{"compound": "oxygen-deficient Y-doped rutile TiO2 (2 Ti-site Y and 1 O vacancy in 8 f.u.)", "system": "film orientation: (110), biaxial strain: +2%, configuration: lowest-energy found, space group: Imm2, axes: ideal rutile (a ≤ b)", "method": "PBEsol on r²SCAN+rVV10 geometries", "remark": "this method missed its lab check; for one orientation of the dopants", "optical permittivity along a": 5.48, "optical permittivity along b": 5.48, "optical permittivity along c": 6.02}